When the etch step (*O)2SiF2 + ClF3(g) → (*O)SiF3 + *OClF2 (ClF3 breaking the Si-O back bond; once the site has reacted with 1 HF) on (101) face of low cristobalite (SiO2) bearing 4.9 F atoms per nm² (supercell cross-section 1.63 nm²) is calculated with HSE06-D3(BJ)//r2SCAN+rVV10 with a CCSD(T) cluster correction (remark: r2SCAN+rVV10 missed its lab check on barriers; a lower path may exist), the ΔE‡ relative to the adsorbed reactants is 1.07 eV, the transition-state energy minus the sum of the isolated reactant energies is 0.80 eV and the reverse activation energy is 1.02 eV.
When gaseous La(iPr-fmd)2 (name: bis(N,N'-diisopropylformamidinato)lanthanum) is calculated with G0W0@ωB97X-D3(BJ)//ωB97X-D3(BJ) (remark: not checked against measurements), the ionization energy of occupied level 13, counted from the highest, degenerate levels grouped is 13.1 eV, the ionization energy of occupied level 14, counted from the highest, degenerate levels grouped is 13.5 eV, the ionization energy of occupied level 15, counted from the highest, degenerate levels grouped is 13.7 eV, the ionization energy of occupied level 16, counted from the highest, degenerate levels grouped is 14.4 eV, the ionization energy of occupied level 17, counted from the highest, degenerate levels grouped is 15.1 eV and the ionization energy of occupied level 18, counted from the highest, degenerate levels grouped is 16.4 eV.